DFT results

When In$_4$Ga$_4$SSe$_7$ (No. 156) is calculated with PBE+D3(BJ), the enthalpy of formation is -0.51 eV/atom.
When CoAg (P-6m2) (-2% biaxial strain in the (11-20) plane) is calculated with PBEsol, the net magnetic moment μ is 0.84 μB per atom.